According to r2SCANh, rhombohedral InTaO3 (space group R-3) has a calculated band gap of 1.84 eV. According to HSE06, tetragonal Pb5Ti6SnO18 (space group P4mm) has a calculated band gap of 2.30 eV. At the r2SCANh level, triclinic Y7Ta3O18 (space group P-1) shows a calculated band gap of 4.34 eV. According to HSE06, ThRu4As10P2 (space group Pmmm) has a calculated band gap of 0.32 eV.